Calculated properties

Ti4NbRh3 [No. 123] was studied in r2SCAN meta-GGA, where its states at the Fermi level per eV per atom of its element (Ti 3d) equals 1.05, its states at the Fermi level per eV per atom of its element (Nb 4d) equals 0.96 and its states at the Fermi level per eV per atom of its element (Rh 4d) equals 0.56.